Simulation summary

PW6B95-D3(BJ)//ωB97X-D3(BJ) run on W(CH₃)₄(OH)₂ + H₂O → W(CH₃)₃(OH)₃ + CH₄ (gas-phase protonolysis) (remark: the same calculation in ωB97M-V missed its lab check on transition metals' reaction enthalpies) finished: reaction enthalpy at 298 K = -122.5 kJ/mol
RPBE//rev-vdW-DF2 run on CH₃NC(CH₃)NCH₂ adsorbed on the NiSi (010) facet terminated by nickel and silicon (b axis shortest, c axis longest) (remark: the same calculation in rev-vdW-DF2 missed its lab check on binding energies) finished: harmonic free energy of adsorption at 10 Pa (200 °C) = -0.81 eV, harmonic free energy of adsorption at 10 Pa (300 °C) = -0.49 eV, harmonic free energy of adsorption at 10 Pa (400 °C) = -0.17 eV
r²SCAN+rVV10 run on GaF₃ in amorphous form, reaction Ga* + 3 F* + 3 H(Me2amd)(g) → Ga vacancy + Ga(Me2amd)3(g) + 3 HF(g) (Me2amd = N,N'-dimethylacetamidinate) at a top Ga atom (originally bonded to 5 F), A = 1.39 nm² per surface cell (remark: this method missed its lab check on which materials etch; one site of one small amorphous model) finished: overall reaction energy per atom removed = 3.17 eV
harmonic transition-state theory on RPBE//rev-vdW-DF2 run on Si₂H₆(ads) → SiH₃SiH₂(ads) + H(ads) on Mo(321) at a Si precoverage of 5.4 nm⁻², lateral cell area: 1.11 nm² finished: log10 of the reaction probability per collision from the gas (300 °C) = 0.0